Calculated properties

HISS run on monoclinic HfO2 (P21/c, #14), defect pair of Y at the Hf position and an O vacancy (Y_Hf–V_O), on O bonded to 3 Hf at 2.08 Å on average, magnetization 1 μB per cell at charge 0 and 0 μB per cell at charge -1 (remark: the host also self-traps holes; such values missed their lab check) finished: emission bandwidth at 0 K for hole capture by a center of charge -1 = 0.50 eV